MnHg3Se4 (space group P-42m) / GGA-PBEsol / volume: 27.4 Å³ per atom